Simulation summary

Calculations on tetragonal Cs₂ZnCl₄F (space group No. 123) with r²SCAN (remark: doubtful: the cell and its end members may not have kept one structure) yield an enthalpy of mixing ΔH_mix from the P4/mmm end members Cs₂ZnF₅ and Cs₂ZnCl₅ of 25.68 meV/atom.
Calculations on orthorhombic Cs₂ZnCl₂F₃ (space group No. 65) with PBEsol (remark: doubtful: the cell and its end members may not have kept one structure) yield an enthalpy of mixing ΔH_mix from the P4/mmm end members Cs₂ZnF₅ and Cs₂ZnCl₅ of -39.39 meV/atom.
With MS-B86bl, we obtain for orthorhombic Cs₂ZnCl₃F₂ (space group No. 38) (remark: doubtful: the cell and its end members may not have kept one structure) an enthalpy of mixing ΔH_mix from the P4/mmm end members Cs₂ZnF₅ and Cs₂ZnCl₅ of 7.371 meV/atom.